{"formula": "GeSi2N4", "sg": "Pm, No. 6", "case": "(100) biaxial strain, ε = -0.8%", "xc": "PBE+D3(BJ)", "reciprocal of the direction-averaged inverse hole effective mass [m_e]": 1.237}
{"formula": "Ge3Si5", "sg": "Amm2, No. 38", "case": "uniaxial [010] strain of -1.6%", "xc": "DFT (PBEsol)", "volume per atom [Å³ per atom]": 20.9}
{"formula": "CdZn7Te8", "sg": "R3m", "case": "+2% biaxial strain in the (0001) plane, other dimensions held", "xc": "bond-order (force field)", "elastic strain energy [meV per atom]": 7.590, "average in-plane stress (σxx + σyy)/2 (tensile > 0) [GPa]": 2.016}
{"formula": "GeTiO3", "sg": "P4mm, No. 99", "xc": "PET-MAD-S 1.6 (machine-learned potential)", "volume per atom [Å³ per atom]": 12.8}
{"formula": "PtCuAl", "sg": "P3m1, No. 156", "xc": "DFT (PBEsol)", "volume per atom [Å³ per atom]": 13.9}
{"formula": "Ru2PtNi", "sg": "Cmmm, No. 65", "case": "in the unit cell of Fe2PtNi", "xc": "DFT-LDA", "magnetization M [μ_B/atom]": 0.00}
{"formula": "boron monophosphide (BP)", "sg": "P-6m2, No. 187", "case": "(0001) biaxial strain, ε = -2%", "xc": "rev-vdW-DF2", "average in-plane stress (σxx + σyy)/2 (tensile > 0) [GPa]": -11.45}
{"formula": "Hf2Ta3C5", "sg": "R-3m, No. 166", "xc": "DFT (PBEsol)", "near-Fermi-level density of states (DOS, window half-width ≈ 0.2 eV) [states/eV per atom]": 0.255}